First-principles data

[DFT-LDA] Ba₂CaSb₂ (space group P3̄m1): E_form = -1.00 eV/atom
[HSE06 hybrid DFT] Y3RuNi2 (space group P4/mmm): E_form = -0.43 eV/atom
[OFR2] Na₄GaI₅ (space group C2/m): E_form = -1.28 eV/atom
[DFT (PBEsol)] Co₁₀SiGe (space group C2/m) (remark: doubtful: it relaxed to a cell whose proportions differ from the given one's by over 8%): E_form = -0.13 eV/atom
[HSE06 hybrid DFT] Sc₂GaAl₂N₅ (space group R3m): E_form = -1.31 eV/atom
[DFT-LDA] MgHgTeSe (space group Cm): E_form = -0.62 eV/atom
[HSE06 hybrid DFT] dinickel germanide (Ni₂Ge) (space group Pmmn) (remark: doubtful: it includes the strain energy of another functional's geometry): E_form = -0.30 eV/atom; vs measured: Ni2Ge (Pnma): formation enthalpy -110.1 kJ/mol
[MACE-MPA-0 (machine-learned potential)] BaSrScSbO₆ (space group F4̄3m): E_form = -2.83 eV/atom
[TM] Ac₄N₂Se₃ (space group C2/m): E_form = -1.82 eV/atom
[MS0] In₂ZrF₆ (space group P3̄m1) (remark: doubtful: it includes the strain energy of another functional's geometry): E_form = -2.79 eV/atom
[r2SCAN meta-GGA] Y₂GaAlC (space group P4/mmm): E_form = -0.58 eV/atom
[r2SCAN meta-GGA] Y₄As₃S (space group Cmmm): E_form = -2.00 eV/atom
[DFT (PBEsol)] BaZrCo₂ (space group P4/mmm): E_form = 0.17 eV/atom
[r2SCAN+rVV10] SrCa3P2 (space group R-3m): E_form = -1.00 eV/atom
[DFT (PBEsol)] Co3Pt3Ni2 (space group Fmmm): E_form = -0.05 eV/atom
[rSCAN] Hf₂Zr₃Cu (space group P4/mmm) (remark: doubtful: it includes the strain energy of another functional's geometry): E_form = -0.03 eV/atom